{"compound": "unsupported 8-cation-layer (101) slab cleaved from ferroelectric o-HfO2 (Pca21)", "system": "polar axis: c, cell area: 36 Å², adsorbed H2O: 2 per face, H⁺ moved from positive to negative face: 1", "method": "r2SCAN on r2SCAN+rVV10 geometries", "remark": "not checked against measurements; sensitive to the arrangement of H", "vacuum level offset ΔE_vac (positive polar face minus negative polar face) [eV]": 1.46}
{"compound": "unsupported 8-cation-layer (101) slab cleaved from ferroelectric o-ZrO2 (Pca21)", "system": "P along c, adsorption of 2 OH⁻ on the P+ surface and 2 H⁺ on the P− surface per 37 Å²", "method": "r2SCAN on r2SCAN+rVV10 geometries", "remark": "not checked against measurements; it may have no barrier to the lower form; sensitive to the arrangement of H; only metastable", "vacuum level offset ΔE_vac (positive polar face minus negative polar face) [eV]": 0.25}
{"compound": "unsupported 6-cation-layer (001) slab cleaved from ferroelectric o-Hf0.5Zr0.5O2 (Pca21)", "system": "polar axis: c, ordering: alternate Hf and Zr planes, adsorbates per 26 Å²: 1 OH⁻ on positive face, 1 H⁺ on negative face", "method": "r2SCAN on r2SCAN+rVV10 geometries", "remark": "not checked against measurements; sensitive to the arrangement of H", "vacuum level offset ΔE_vac (positive polar face minus negative polar face) [eV]": 0.13}